InSiTe3 [P-31m], +2.4% biaxial strain in the (0001) plane, other dimensions held | rVV10 (remark: without LO-TO splitting) | highest zone-center phonon 449 cm-1
high-temperature tetragonal niobium oxyphosphate, biaxial ε∥ = -0.8%, (100) plane | DFT-PBEsol (remark: without LO-TO splitting) | highest zone-center phonon 1161 cm-1
LuAsO4 [I41/a] | DFT-r2SCAN | formation energy -2.6 eV/atom
La2O5SrZn [I4/mcm] | DFT-r2SCAN | calculated band gap 3.7 eV
AlPt [C2/m] | DFT-r2SCAN | density 12.62 g/cm³ | mean distance to the nearest neighbour 2.565 Å | lattice constant a 8.998 Å | lattice constant b 3.185 Å | lattice constant c 4.245 Å | β of the conventional cell 106.1 ° [experiment: AlPt (P213): density = 12.8 g/cm³ (X-ray)]
YNi3Cu2 [P6/mmm] | MACE-MPA-0 (machine-learned potential) (remark: without LO-TO splitting) | highest zone-center phonon 277 cm-1
GaLiS4Zn2 [I-42m] | r²SCAN+D4 | electron effective mass 0.25 m_e
HfZr3O8 [P1] | r²SCAN+D3(BJ) (remark: doubtful: it includes the strain energy of another functional's geometry) | energy of mixing from HfO2 and ZrO2 in the P21/c structure 0.443 meV/atom
AlCl6In [C2] | vdW-DF-cx | calculated band gap 3.5 eV
hexagonal dinickel phosphide | DFT-r2SCAN | density 7.541 g/cm³ | mean distance to the nearest neighbour 2.240 Å | lattice constant a 5.813 Å | lattice constant c 3.349 Å | mean distance from the Ni site to its first shell of neighbours 2.448 Å [experiment: density = 7.33 g/cm³ (hexagonal, theoretical density), a = 5.865 Å (Fe2P type, XRD)]
Mg2Al [P63/mmc] | DFT-PBEsol | resistivity times mean free path, ρλ (along c) 7.832 10⁻¹⁶ Ω m²
AcNa2S4Y [P2/m] | DFT-HSE06 | shortest distance from Y to its first shell of neighbours 2.765 Å | longest distance from Y to its first shell of neighbours 2.803 Å